First-principles data

formula; space group; case; theory; defect formation enthalpy ΔHf [eV]
Ga4InN5; I-4, no. 82; neutral vacancy on the N sublattice (V(N)) (next to 3 Ga and 1 In), 30-atom supercell, referenced to the pure elements; PET-OMat-S (machine-learned potential); 2.15